[HSE] Pb4CdSe5 [I4/mmm], biaxially strained by -1% in the (110) plane: a = 4.316 Å, lattice constant c = 29.94 Å, crystal density = 7.957 g/cm³, average distance from each atom to its closest neighbor = 2.870 Å, minimum first-shell coordination distance d_min of Se = 2.742 Å, largest Se–ligand distance in the first coordination shell = 3.232 Å
[WC] Co8Fe4Si3Ge [Pm-3m]: net spin moment = 1.3 μB/atom
[r²SCAN] SnGe5N8 [F-43m], constrained to the SnSi5N8 lattice: electron band mass = 0.40 mₑ
[HSE] AlNb4Ti5 [P4/mmm] (remark: doubtful: it relaxed to a cell whose proportions differ from the given one's by over 8%): atomic volume = 17 Å3/atom